Computed values

Compound, Symmetry, System, Functional, Remark, Calculated direct band gap [eV]
BiNaSSe, "I41md, #109", "-1.5% equibiaxial strain in (110), other strain components zero", DFT-PBE, -, 0.787
hafnium silicate, "P4/mmm, #123", -, DFT (LDA), doubtful: the gap is so narrow that the bands may be crossed or inverted, 0.091